DFT results

r2SCAN+rVV10 gives Fm-3m LiF(100) on Pa-3 PtP2(100) a work of interfacial separation of 0.278 J/m2, a minimum interfacial distance of 2.82 Å and a dipole-induced potential shift at the interface of -0.452 eV.
r2SCAN+rVV10 with HSE06 band edges gives an orthorhombic AlO2H(100)/monoclinic Al2O3(100) junction a valence band offset ΔEv (positive if lower in Al2O3) of -1.07 eV and a conduction band offset ΔEc (positive if lower in Al2O3) of 0.147 eV.